Simulation summary

Within ωB97M-V//PBE0-D3(BJ), the gas-phase reaction Zn(OiPr)2 → ZnH(OiPr) + Me2CO (remark: not checked against measurements) is found to have an enthalpy of activation, ΔH‡, at T = 298 K for one step of 133.4 kJ mol⁻¹, a single-step barrier height in Gibbs free energy at 298 K and 1 bar of 137 kJ mol⁻¹, a single-step barrier height in Gibbs free energy at 500 K and 1 bar of 138 kJ mol⁻¹ and a single-step barrier height in Gibbs free energy at 700 K and 1 bar of 139 kJ mol⁻¹.

Within transition-state theory on ωB97M-V//r2SCAN+rVV10, the reaction [C2H5O]* + Mo(NtBu)2(NMe2)2 → NMe2* + [C2H5O]Mo(NtBu)2(NMe2) (Mo(NtBu)2(NMe2)2 = bis(tert-butylimido)bis(dimethylamido)molybdenum) at a full inhibitor layer of ethanol (bound by EtOH + OH* → C2H5O* + H2O; 5.4 per nm²), less one molecule per cell, on amorphous Al2O3 with 7.2 OH per nm² (1.11 nm² cell, gas at 10 Pa) (remark: not checked against measurements; from a constrained structure, not a true saddle; one patch of a glass that a learned potential made; the constraint may raise the top; the slab has a lower form; with estimated vibrations) is found to have a log10 of the reactive uptake coefficient at 250 °C of -18.2.